{"formula": "interstitial O near the interface of amorphous HfO2 on amorphous In3GaZn2O8", "case": "4.3 Å into the amorphous In3GaZn2O8 from interface 2, bonded to 2 In + 2 Zn at charge +2, bonded to 3 In + 1 Zn at charge -2", "xc": "hybrid DFT (HSE06)", "remark": "one site in one model; the glass itself may hold the carrier; the defect moves or rebonds away from this site; its depth differs with its charge; this method missed its lab check; includes rebonding", "Franck–Condon (vertical) transition level from charge +2 to +1, above E_v of a-In3GaZn2O8 [eV]": 2.18, "E_rel (q: +2 → +1, after the vertical transition) [eV]": 1.49, "mass-weighted structural difference between the equilibrium geometries in charge states +2 and +1 [amu^½ Å]": 5.0}